intermetallic Mn2CoNi (space group P4/mmm, tetragonal), (110)-oriented surface, film 6.1 angstroms in thickness by PET-OMat-S (machine-learned potential) => surface energy per unit area 2.11 J/m^2
tantalum phosphide TaP (space group P-6m2, hexagonal), (11-20)-oriented surface, film 6.6 angstroms in thickness by PBEsol => surface energy per unit area 2.92 J/m^2
AlGaP2 (space group Pmmn), (001) surface, 21.6 Å film by PET-OMAD-S (machine-learned potential) => surface energy per unit area 0.76 J/m^2
MgO (space group Fm-3m), (001) surface, 8.5 Å film by LDA => surface energy per unit area 1.30 J/m^2 [experiment: surface energy 1.2 J/m² ((001) face, extrapolated to 0 K)]